Q: What does r²SCAN give for Zn$_{2}$TiSe$_{2}$S$_{2}$ [Fmm2]?
A: The volume is 23.5 Å³ per atom.

Q: What does GGA-PBEsol give for BaTiF6 [R-3m] (+2.4% uniaxial strain along [11-20], other dimensions held)?
A: The lowest optical phonon at the zone centre (negative if imaginary) is 29.22 cm⁻¹, the mean electronic relative permittivity is 2.655 and the long-wavelength refractive index (mean over directions) is 1.629.

Task: estimate the r2SCAN+rVV10 result for dinickel germanide [P6$_{3}$/mmc] ((11$\bar{2}$0) plane strained biaxially by +1%, remaining dimensions unchanged).
Answer: density of states within about 0.2 eV of the Fermi level 0.594 states/eV per atom, energy relative to the unstrained cell 3.055 meV/atom and mean in-plane stress, positive in tension 4.048 GPa

Q: What does HSE06 give for Sc$_{2}$In$_{3}$AlN$_{6}$ [Cmmm]?
A: The volume is 11.5 Å³ per atom.